Calculated properties

Crystal; Symmetry; Functional; Average volume per atom [A^3/atom]
tantalum niobium nitride (TaNb5N6); P-6, #174; OFR2; 11